hydrogen-terminated silicon (111) surface (one H per topmost atom) after replacing 0.9 hydrogen atoms per square nanometer with bromine, recoil ejection of Br from the surface, momentum imparted along the outward normal to the topmost atom, Br, held to the surface by 1 Br-Si bond, 1.15 nm² surface cell at 0 K
functional: r²SCAN+rVV10 on r²SCAN geometries
remark: the same calculation in r2SCAN missed its lab check on differences between elements' cohesive energies
frozen-geometry removal energy E_rem of neutral Br: 3.82 eV

NH2- and NH-covered beta-phase Si3N4(0001) (6.0 and 6.0 per nm², respectively), C atom (in C2F3O2, which has no bond to the surface; bonded to 3 F and C) of reacted CF3COOH (split into C2F3O2 (with no bond to the surface) and H (on N)), surface coverage 0.67 nm⁻²
functional: HSE06 ΔSCF on r²SCAN+rVV10 geometries
remark: not checked against measurements; other products may be lower
ΔBE(C 1s) vs. C bonded to 3 F and C in CF3COOH(g): -3.11 eV

rearranged form of bare monoclinic HfO2(001), after adsorbing 11.4 HCl per nm², removal of one surface atom as H2O(g), 1.05 nm² cell
functional: rev-vdW-DF2//r²SCAN+rVV10
remark: not checked against measurements; a rebuilt layer, which a real surface needn't reach; an upper bound
lowest-energy removal cost among the sites examined, any ligands taken off the surface: 0.92 eV

an isolated pair of neutral F and Kr atoms, lowest electronic state found, relative to the separate atoms
functional: scalar-relativistic ωB97M-V
remark: not checked against measurements
E_int at R = 0.15 Å: 10738.7 eV
E_int at R = 0.2 Å: 6250.1 eV
E_int at R = 0.25 Å: 4000.3 eV
E_int at R = 0.3 Å: 2636.0 eV
E_int at R = 0.35 Å: 1794.2 eV
E_int at R = 0.4 Å: 1260.8 eV

the aqueous cleavage of the Si-N bond of Si(NHSiH3)2(OH)-NHSiH3 (a cluster model of silicon nitride) by water (helped by ethylenediamine), 3 further explicit waters, etchant at 1 mol/L, associative path
functional: PBE0-D3(BJ)/SMD//B3LYP-D4
remark: this method missed its lab check
free energy of the pre-reaction complex with respect to the isolated reactants at 25 °C: 5.4 kJ mol⁻¹
Gibbs free energy of the first transition state (Si-O bond formation) relative to the separated reactants at 25 °C: 66.5 kJ mol⁻¹
Gibbs free energy of the first intermediate (adduct) relative to the separated reactants at 25 °C: 57.5 kJ mol⁻¹
second-intermediate free energy referenced to the free reactants (adduct, 25 °C): 47.3 kJ mol⁻¹
ΔG(TS3, H transfer) vs. separated reactants at 25 °C: 59.8 kJ mol⁻¹
Gibbs energy ΔG at 25 °C of the third intermediate (an adduct) referenced to infinitely separated reactants: 35.2 kJ mol⁻¹

adsorbed NH3 on Ge(111):Cl with every surface Ge site bearing one Cl, molecularly adsorbed at 0.80 per nm²
functional: ωB97M-V//r²SCAN+rVV10
remark: not checked against measurements
electronic adsorption energy ΔE_ads, exothermic negative: -0.12 eV

gaseous PF4, name: phosphorus tetrafluoride
functional: ωB97M-V without VV10//ωB97X-D3(BJ)
remark: not checked against measurements
mean static electronic polarisability: 4.18 Å^3

bare Cu(111), reaction [CH3S]* + Ru(EtCp)2 → EtCp* + [CH3S]Ru(EtCp)* (Ru(EtCp)2 = bis(ethylcyclopentadienyl)ruthenium) at a full inhibitor layer of methanethiol (bound by MeSH → CH3S* + ½ H2; 6.1 per nm²), 1.48 nm² cell
functional: optB88-vdW//r²SCAN+rVV10
remark: not checked against measurements; a product has no bond to the surface, and might desorb; the separated products may be too high
reaction energy from the separated reactants to the separated products: 3.16 eV